A (100)-cut slab of Pt₅Ag₆ (approximately 9 Å thick, {211} in cubic notation, with nickel replacing the outermost platinum) was studied in vdW-DF-cx, where its calculated band gap equals 0.00 eV.